{"compound": "SnSiO4", "space_group": "No. 3", "system": "+3% [100] uniaxial strain, lateral dimensions fixed", "method": "PBEsol", "⟨d_NN⟩ [Å]": 1.721, "distance from silicon to the closest atom in its first coordination shell [Å]": 1.628, "longest Si bond length in the first coordination shell [Å]": 1.651}
{"compound": "Ag3PTe4", "space_group": "No. 121", "method": "PET-OMat-S (machine-learned potential)", "VRH shear modulus G [GPa]": 11.38, "Hill Young's modulus E_H [GPa]": 31.20, "C11 [GPa]": 50.57, "C12 [GPa]": 37.02, "C13 [GPa]": 35.92, "C33 [GPa]": 45.71}
{"compound": "Cs2Cd3P2Se", "space_group": "No. 191", "method": "PBE", "atomic volume [Å³/atom]": 55}
{"compound": "HfW2Ge3Si3", "space_group": "No. 107", "method": "r²SCAN", "ΔH_f [eV atom⁻¹]": -0.1}
{"compound": "Al4PAsSb2", "space_group": "No. 8", "system": "(100) biaxial strain, ε_∥ = +2%, ε_⊥ = 0", "method": "PBEsol", "remark": "doubtful: the gap is so narrow that the bands may be inverted", "electron band mass [m0]": 0.10}
{"compound": "Hf2TaTiO8", "space_group": "No. 115", "method": "PBE", "remark": "doubtful", "electronic density of states near the Fermi level (within about 0.4 eV) [states/eV per atom]": 0.306, "spin polarization near the Fermi level [%]": 53.12}
{"compound": "WMo3N4", "space_group": "No. 187", "method": "PBE", "atomic volume [Å³/atom]": 10}
{"compound": "L10 AgAu", "space_group": "No. 123", "system": "-1% strain applied along the [100] axis", "method": "EAM (force field)", "atomic volume [Å³/atom]": 17}